reaction [Ni(H₂O)₆]²⁺ + C₅H₇O₂⁻ ⇌ [Ni(C₅H₇O₂)(H₂O)₄]⁺ + 2 H₂O in aqueous solution, ligand, in any protonation state: acetylacetonate by PBE0-D3(BJ)/SMD//B3LYP-D4 with no outer waters (remark: the same calculation in ωB97M-V/SMD missed its lab check; the method's mean absolute error on like measurements is 8.8 log units) → log K for binding at 25 °C 16.4
diamond cubic Si in Fd-3m, interstitial Al by DD-RSH-CAM (remark: a further charge may be stable; a lower state may be missing; this method missed its lab check) → lower limit of the stable charge states 0.00 e
splitting of a free TiF₃Cl molecule into neutral TiF₃ and Cl fragments by PBE0-D3(BJ)//ωB97X-D3(BJ) (remark: not checked against measurements) → dissociation energy at 0 K 4.01 eV
Mo in Im-3m, under a constant hydrostatic pressure of 4 GPa, in tension along [111], other stresses relaxed, stress and strain counted from the hydrostatic state by GGA-PBEsol → true axial stress σt under 1% tensile strain 2.96 GPa, true axial stress σt under 2.5% tensile strain 6.92 GPa, true axial stress σt under 5% tensile strain 12.4 GPa, true axial stress σt under 7.5% tensile strain 17.2 GPa, true axial stress σt under 10% tensile strain 21.4 GPa, true axial stress σt under 12.5% tensile strain 24.4 GPa
Lu2Au2In in P4/mbm, r2SCAN structure by r²SCAN → mean Fermi velocity vF 6.22 ×10⁵ m/s
H-terminated Ge(110) except at the reaction site, reaction Si2H6(g) → SiH3* + SiH3* (dissociative adsorption) at two bonded surface atoms (bare Ge and bare Ge), in-plane supercell area 1.36 nm² by r2SCAN+rVV10 (remark: this method missed its lab check on barriers) → energy barrier measured from the adsorbed state 0.78 eV, apparent activation energy (TS relative to the separated reactants) 0.39 eV, reverse barrier height Eb,rev 2.38 eV, overall barrier height, largest energy difference between any state and a later, higher one 0.78 eV
FeSi-type RuSi in P213, Sb on Si's site by DD-RSH-CAM (remark: an unsure finite-size correction; a level near a band edge may be too shallow; spin-orbit coupling matters here, and is left out; a less sure level; this method missed its lab check) → (+1/0) charge transition level above the VBM 0.24 eV, (+1/0) charge transition level below the CBM 0.22 eV
single Mn adatom on suspended graphene containing a H-passivated divacancy, one H on each of its 4 edge atoms, adsorption geometry, 74-atom sheet under periodic boundary conditions by r2SCAN+rVV10 → adatom-side work function 3.95 eV
one Ir atom on substrate-free monolayer 1H-MoTe₂ with one vacant Mo site by RPBE on r2SCAN+rVV10 geometries (remark: not checked against measurements; leaving the opening costs more) → activation energy for penetration of the sheet from its lowest-energy site 4.29 eV
HZO (HfZrO₄) in Pc, C-H pair (C_O–Hᵢ), polar orthorhombic phase, Hf and Zr in alternate (001) planes, charge -1, at a 4-fold site of O, C1 symmetry, local vibrational mode: the highest of 3, mainly a stretch of C-H by r²SCAN → wave number within the harmonic approximation 2971 cm-1, wavenumber ν̃ in the harmonic approximation for ²H on the defect's H site 2184 cm-1, ω_harm (¹²C → ¹³C at the defect's C) 2962 cm-1
SiOCH, modeled as methylated amorphous SiO₂ with 2.8 Si-CH₃ and 1.4 OH per nm², reaction tBuCOOH → O2CtBu* + H* (by O-H scission, opening one of the surface's Si-O bonds; tBuCOOH = pivalic acid), cell footprint 1.45 nm², gas pressure set to 10 Pa by transition-state theory on HSE06-D3(BJ)//r2SCAN+rVV10 (remark: r2SCAN+rVV10 missed its lab check on sticking probabilities; one patch of a glass that a learned potential made; the slab may have a lower form; with estimated vibrations) → log10 of the rate constant from the adsorbed state in s⁻¹ at 250 °C 0.6
amorphous ZrO2, one Kr atom, at one cell's bottleneck, in a ring of 5 Zr and 5 O atoms, centred 1.79 Å from the nearest atom of the undisturbed glass, closest contact Kr to O 2.52 Å by PBE0-D3(BJ) on r2SCAN+rVV10 geometries (remark: not checked against measurements; a learned potential made the glass; bonds of the glass change; a lower path may be missing) → permeation activation energy EP (maximum along the most favorable pathway through the glass, measured from the free gas) 5.53 eV, diffusion energy barrier ΔE_diff (top of the easiest pathway through the glass, with the lowest-energy site as zero) 3.82 eV
the gas-phase dissociative ionization e⁻ + TeF4 → TeF3⁺ + F + 2 e⁻ by ωB97M-V//ωB97X-D3(BJ) (remark: not checked against measurements) → thermodynamic threshold (T = 0 K) 12.82 eV
process InHF₂(g) + e⁻ → InF₂(g) + H⁺(g) + 2e⁻ by B2GP-PLYP-D3(BJ)//ωB97X-D3(BJ) (remark: not checked against measurements) → thermodynamic threshold (T = 0 K) 16.40 eV
gas-phase reaction MoF5(NiPr2) → MoF5 + NiPr2 by a collision-limit estimate on PBE0-D3(BJ) (remark: not checked against measurements) → upper-limit estimate of log10(k∞ / s⁻¹) at T = 200 °C 0.7, upper-limit estimate of log10(k∞ / s⁻¹) at T = 300 °C 4.2, upper-limit estimate of log10(k∞ / s⁻¹) at T = 400 °C 6.6
atomic neon (one atom) on a pristine freestanding monolayer h-BN nanosheet by r2SCAN+rVV10 (remark: r2SCAN+rVV10 missed its lab check on the few such cases measured; bonds of the sheet break open) → permeation TS energy (gas-phase reference) 11.99 eV, penetration barrier relative to the physisorption minimum 12.04 eV
IrAl in Pm3̄m, γ-line for a rigid shift of 1/2[11̄1] on the (110) plane, ε∥ = +2% (biaxial, in-plane, tension positive) by r²SCAN (remark: not checked against measurements) → ideal shear strength (atoms relaxed only normal to the slip plane) 12.69 GPa, generalised stacking fault energy at complete slip, with relaxation restricted to the normal direction 1612 mJ/m²
adsorbed SiH₃CH₂CHCH₂ on Si-terminated NiSi₂(111) by optB88-vdW//rev-vdW-DF2 (remark: the same calculation in rev-vdW-DF2 missed its lab check) → binding energy to the surface (negative if bound) -1.12 eV, formation energy w.r.t. CH₄(g) + SiH₄(g) + H₂(g) 1.89 eV
Rh in Fm-3m, A step (close-packed, with a square microfacet) on the (111) surface, unreconstructed, one layer high, from the vicinal (223) surface with terraces 10.8 Å wide by GGA-PBEsol (remark: the same calculation in r2SCAN+rVV10 missed its lab check) → ledge formation energy per edge repeat unit 561 meV, step energy per unit length 210.4 meV/Å
L12 TaRh3 in Pm-3m, r2SCAN structure by LAK + Boltzmann transport with a constant mean free path (remark: not checked against measurements) → orbital contribution to the transverse MR ratio (3-axis avg., B·λ = 100 T·nm) 0.32 %, orbital contribution to the transverse MR ratio (3-axis avg., B·λ = 1000 T·nm) 20 %, longitudinal orbital MR (three-axis average, field × mean free path = 100 T nm) 0.063 %, longitudinal orbital MR (three-axis average, field × mean free path = 1000 T nm) 1.1 %
amorphous 4:1:1 indium-gallium-zinc oxide, O atom (bonded to 3 In; to 4 In without the defect; 3.24 Å from the defect) at an O vacancy holding two H (charge +2; as one H on metal and a hydroxyl; the missing O was bonded to 3 In and 1 Ga; nearest metals In at 2.2 Å, In at 2.2 Å, In at 2.3 Å, Ga at 2.4 Å and In at 3.1 Å) by r²SCAN (remark: not checked against measurements; a learned potential made the glass; without the cell's charged background, about 0.2 eV higher per unit of positive charge; with the core hole its sign may differ) → initial-state chemical shift of the O 1s binding energy from its mean in the defect-free film -0.22 eV, ΔEB(O 1s, initial state) with respect to the same site in the defect-free cell 0.05 eV
gas-phase reaction HfCl4 + Si(OH)(OSiH3)3 → Hf(OSi(OSiH3)3)Cl3 + HCl, second reactant: a molecular model of a lone silanol; surface modeled: silica by ωB97X-D3(BJ) (remark: another of the model's groups binds in the highest saddle, which may lie too low) → molar activation entropy from infinitely separated reactants along the singlet reaction path at 1 bar and 298 K -222.5 J/(mol K), change in zero-point energy on going from the free reactants to the singlet transition state -4.7 kJ/mol
Ti(NH)Cl₄(ads) → TiCl₄(ads) + NH(ads) on mixed-terminated (N/Ti) TiN(100) by RPBE//rev-vdW-DF2 (remark: the barrier may be too low, as DFT didn't follow the whole path) → forward activation barrier from the adsorbed reactant 2.06 eV
iridium (Ir) in Fm3̄m, substrate-free layer, 0.67 nm thick, parallel to the (111) plane, 3 atomic layers thick, top surface covered by an ordered chlorine overlayer at 7.8 atoms nm⁻², T = 300 K, current ∥ [101̄], from atomic-sphere projections by r²SCAN (remark: the adsorbed atoms are so close that they probably repel and overlap) → fraction of the ballistic conductance carried by the adsorbed Cl atoms 3.0 %, fraction of the ballistic conductance carried by layer 1 from the top 30.9 %, fraction of the ballistic conductance carried by layer 2 from the top 31.1 %, fraction of the ballistic conductance carried by layer 3 from the top 35.0 %
amorphous HfO₂ surface bearing 6.7 OH groups per nm², H2O adsorbed on a full inhibitor layer of pivalic acid (bound by tBuCOOH + OH* → C5H9O2* + H2O; 3.3 per nm²), in-plane cell area 1.19 nm² by ωB97M-V//r2SCAN+rVV10 (remark: r2SCAN+rVV10 missed its lab check on layers' densities and losses; one patch of a glass that a learned potential made) → adsorption energy of the intact molecule, negative when bound -0.81 eV
dissociation of CF₃SO₃H⁺ into SO₂(OH)⁺ and CF₃ in the gas phase, parent molecule: trifluoromethanesulfonic acid by ωB97M-V//ωB97X-D3(BJ) (remark: not checked against measurements) → energy of dissociation at 0 K 1.02 eV
amorphous Al₂O₃/monolayer MoS₂ stack, O dangling bond (backed by one Al) with F in place of the O (charge 0; 0.8 Å into the amorphous Al2O3 from the interface; nearest its centre are F at 0.0 Å, Al at 1.7 Å and H at 2.5 Å) in a stack by PBEsol on HSE06+D3(BJ) geometries (remark: atoms' shifts narrowly missed their lab check; one small model of the interface) → initial-state O 1s binding energy shift due to the defect, for a single atom 3.0 Å from the defect centre 0.43 eV, mean initial-state S 2p core-level shift (CLS) in binding energy due to the defect for 2 atoms at 3.1 Å from its centre -0.02 eV, initial-state Al 2p binding energy shift due to the defect, for a single atom 3.4 Å from the defect centre 0.00 eV, initial-state Al 2p binding energy shift due to the defect, for a single atom 3.7 Å from the defect centre 0.00 eV, initial-state Al 2p binding energy shift due to the defect, for a single atom 3.8 Å from the defect centre 0.06 eV, initial-state O 1s binding energy shift due to the defect, for a single atom 4.0 Å from the defect centre 0.03 eV
Ag atom inserted into amorphous TaN, relaxed from the largest voids, site-averaged by PBEsol on r2SCAN geometries (remark: the same calculation in r2SCAN missed its lab check; a learned potential made the glass; the glass settled further at some sites; single hops understate the barrier to diffusion) → activation energy of the lowest-barrier elementary jump 2.79 eV, formation energy of the saddle-point configuration of the lowest-barrier hop, with μ_Ag = E(bulk Ag) 4.25 eV
tetragonal molybdenum disilicide, Si-site In (In_Si) by r²SCAN (remark: not checked against measurements) → Ω_rel 8.9 Å3, dE_f/dε for biaxial strain in the (001) plane, tension positive -119 meV/%, formation energy change per unit tensile strain under [100] uniaxial stress -45 meV/%
amorphous 1:2:1 indium-gallium-zinc oxide, Ga atom (bonded to 4 O; 2.64 Å from the defect) at an O vacancy (charge +2; the missing O was bonded to 2 In and 1 Ga; nearest metals In at 2.4 Å, Ga at 2.6 Å, Ga at 2.8 Å, In at 3.0 Å and Ga at 3.2 Å) by r²SCAN (remark: such values missed their lab check; a learned potential made the glass) → ⁷¹Ga quadrupole coupling C_Q (eQV_zz/h) 20.4 MHz, EFG asymmetry parameter η 0.40
gaseous BiPh3⁺, doublet, cation of: triphenylbismuth by ωB97X-D3(BJ) → stockholder (Hirshfeld) charge on Bi 0.61 e, Hirshfeld charge on each phenyl ligand 0.13 e, Hirshfeld spin population on the Bi atom 0.52, Hirshfeld spin population on each phenyl ligand 0.16
polar orthorhombic (Pca21) HfO2 with Gd on 3.12% of the cation sites, Sc on 3.12% of the cation sites and compensating vacancies on 1.56% of the O sites, stress-free, one quasi-random Hf30GdScO63 cell, single domain, axis 1 the long one and 3 along the polarization as counted from fluorite by r²SCAN (remark: not checked against measurements) → piezoelectric strain constant d33 -1.5 pm/V, piezoelectric strain constant d31 -3.4 pm/V, piezoelectric strain constant d32 -1.6 pm/V, piezoelectric strain constant d15 -3.1 pm/V, piezoelectric strain constant d24 7.0 pm/V, thin-film piezoelectric coefficient d33,f along c, substrate-clamped -2.94 pm/V